Crystal; Space group; Method; Mean formation energy of a set of vacancies [eV]
Hf6Ni7Ga16; Fm-3m; r2SCAN meta-GGA; 0.32
VNi12Ge3; Im-3m; r2SCAN meta-GGA; 1.38
ScMg2Zn; I4/mmm; r2SCAN meta-GGA; 1.27
YAlSi; Cmcm; r2SCAN meta-GGA; 1.79
Mn4FeGe3; P-31m; r2SCAN meta-GGA; 1.10
Mg2IrCu3; R-3m; r2SCAN meta-GGA; 1.55
Pr2CuGa3; P3m1; DFT (PBEsol); 1.72
La2Mn3ZnGe4; P42/mcm; r2SCAN meta-GGA; 1.39
Gd3CoGe2; Pnma; r2SCAN meta-GGA; 1.87
Rh3Cu2; R-3m; r2SCAN meta-GGA; 1.57
Co3Ni4; I4/mmm; r2SCAN meta-GGA; 1.64
Ir2Pt; P-3m1; r2SCAN meta-GGA; 1.06
La3MgBi5; P63/mcm; r2SCAN+rVV10; 1.13
Gd2Hg; I4/mmm; r2SCAN meta-GGA; 1.67
YNiSn; Pnma; r2SCAN meta-GGA; 1.73
FeCo4Ni7; P-1; r2SCAN meta-GGA; 1.66
LaNiAu2; Cmcm; r2SCAN meta-GGA; 0.92
Fe4Co5Ge; C2/m; r2SCAN meta-GGA; 1.41
CaSc2Ti2Rh5; P4/mmm; r2SCAN meta-GGA; 1.63
LaAuSb2; P4/nmm; r2SCAN meta-GGA; 1.03
Ag5Al4; Cmcm; r2SCAN meta-GGA; 0.28